Formula, Symmetry, System, Theory, Result
Mn3Co4Al, I4/mmm, (314) surface, r2SCAN meta-GGA, E_vac − E_F 4.26 eV
stannite-type Cu2HgSnTe4, -, "neutral Cu vacancy (VCu), Cu-rich conditions", r2SCAN+rVV10, energy of formation 0.28 eV
Mg2AlAsN4, P1, (010) surface, r2SCAN meta-GGA, surface formation energy 1.59 J/m2
AcNbO4, I41/a, -, HSE06 hybrid DFT, computed minimum direct energy gap 6.16 eV; crystallographic density D_x 6.97 g/cm³; energy relative to competing phases -109 meV/atom
Ca4Ta2O9, P-3c1, interstitial Cl, "the study of a defect (r2SCAN, against HSE06's band edges)", "defect formation energy for a midgap Fermi level, minimized over the allowed atomic chemical potentials 2.75 eV; interstitial E_f at E_F = E_g/2 (elemental chemical potential) 1.40 eV"
CO3Zr8, C2/m, (001)-oriented surface, DFT (PBEsol), surface formation energy 1.82 J/m2
HfSc3Si8, Pmm2, -, DFT-LDA, shear modulus 93 GPa; E-modulus 219 GPa
AsCa2Rh2, C2/c, "neutral Ca vacancy (VCa), Ca-rich conditions", r2SCAN meta-GGA, energy of formation 2.72 eV
B2InO6Y, R-3, -, r2SCAN+rVV10, formation enthalpy -2.86 eV atom⁻¹
Ga5Ta6, P63/mmc, (10-11)-oriented surface, r2SCAN meta-GGA, H adsorption energy (r2SCAN) -1.11 eV
Ag2Al3Sr, P6/mmm, neutral Al vacancy (VAl), r2SCAN meta-GGA, M_tot(with vacancy) − M_tot(pristine) 0.00 Bohr magnetons
Ga3Tb, P63/mmc, -, r2SCAN meta-GGA, formation enthalpy -0.60 eV atom⁻¹